Calculated properties

r2SCAN predicts that Fe2 Ru1 Ti3 (space group No. 123) (remark: metallic, and in good metals electrons carry most of the heat) has a ratio of bulk modulus to shear modulus of 1.62, a longitudinal sound velocity of 6.32 km s⁻¹, a S-wave velocity VS of 3.68 km s⁻¹, an average sound velocity of 4.08 km s⁻¹, a T_Debye of 511 K and a minimal lattice thermal conductivity (k_min) of 1.3 W/mK. r2SCAN predicts that MgGa2TeS6 (space group C2/c) has a ΔEf of -0.69 eV per atom. r2SCAN gives La2 N1 S1 (space group No. 166) a nearest-neighbour bond length d(La–N) of 2.66 Å and a nearest-neighbour bond length d(La–S) of 2.95 Å. r2SCAN predicts that B3 Li6 Nd1 O9 (space group No. 14) (remark: 4f levels left out) has a calculated min. direct gap of 5.17 eV. r²SCAN+rVV10 predicts that Co1 Dy5 Sb2 (space group No. 62) has an atomic volume of 25.7 Å³ per atom. r²SCAN+U predicts that Ca1 F8 Na2 U1 (space group No. 119) has a nearest-neighbour bond length d(U–F) of 2.29 Å, a nearest-neighbour bond length d(Ca–F) of 2.36 Å and a nearest-neighbour bond length d(Na–F) of 2.41 Å. r2SCAN gives Ca4Nb2O9 (space group P21/c) a ΔE_hull of 15 meV per atom, an E_coh of 6.35 eV per atom and a volumetric mass density of 4.25 g/cm^3. HSE06 gives Eu2Be2SiO7 (space group P-421m) a calculated energy band gap of 3.31 eV.